Computed values

| Compound | Symmetry | System | Theory | Volume [Å³ per atom] |
|---|---|---|---|---|
| Fe4CoNi15 | P4/mmm | at 6 GPa | r²SCAN | 10.5 |
| CGeSi2 | Pmc2_1 | - | GGA-PBEsol | 14.9 |